Calculated properties

Sr on Hf's site next to interstitial Cu in monoclinic HfO2 (P21/c) (charge 0, spin 1/2, about C1 symmetry, nucleus: O with 1 Cu at 1.93 Å and 3 Hf at 2.12 to 2.21 Å, 1.93 Å from the atom with the most spin) was studied in DD-PBE0 on HSE06 geometries (remark: the sign means little, as η is near 1), where its ¹⁷O quadrupole coupling constant equals -3.19 MHz.